Calculated properties

With PET-OMAD-S (machine-learned potential), we obtain for W3Ge2Si4 in Fmm2, no. 42 a min. optical phonon freq. at Γ (imag. as negative) of 126.9 cm⁻¹.

Calculations on Ca2Si2As3Br3 in Cm, no. 8 with PET-OMAD-S (machine-learned potential) yield a min. optical phonon freq. at Γ (imag. as negative) of -35.12 cm⁻¹.

Calculations on Al5PAs3Sb in Imm2 with PBE yield a min. optical phonon freq. at Γ (imag. as negative) of 60.22 cm⁻¹.

With PET-OMat-S (machine-learned potential), we obtain for TiPtSi2 in Pmc21, no. 26 a min. optical phonon freq. at Γ (imag. as negative) of 77.69 cm⁻¹.

With PBE+D3(BJ), we obtain for BiSbSeTe2 in R3m, no. 160 a min. optical phonon freq. at Γ (imag. as negative) of 45.12 cm⁻¹.

With PBEsol, we obtain for PaPt3 in P63/mmc, no. 194 a min. optical phonon freq. at Γ (imag. as negative) of 55.56 cm⁻¹.

Calculations on CsKF2 in P4/mmm, no. 123 with PBEsol yield a min. optical phonon freq. at Γ (imag. as negative) of 10.56 cm⁻¹.

Calculations on WMoTe4 in Cm, no. 8 with PET-OMat-S+D3(BJ) (machine-learned potential) yield a min. optical phonon freq. at Γ (imag. as negative) of 75.18 cm⁻¹.